Computed values

N_O + H near the a-Al2O3/bixbyite-In2O3(001) interface, distance to interface 1: 2.5 Å, bixbyite In2O3 side
functional: r2SCAN
remark: one site in one model; shallow levels aren't counted; the passivant doesn't stay bonded at the defect; includes a wider rearrangement of the stack; a more oxidized form may be more stable; its depth differs with its charge
q_stable (EF = E_VBM of bixbyite In2O3): 6 e